DFT results

crystal	system	method	remark	E_seg vs. substitutional solute in bulk NiSi (E_seg < 0: segregation favored) [eV]
Sb substituting for Si at the (110) twin boundary in MnP-type NiSi	substituting on the most open Si site, one solute atom per 0.68 nm²	r2SCAN	not checked against measurements	-0.21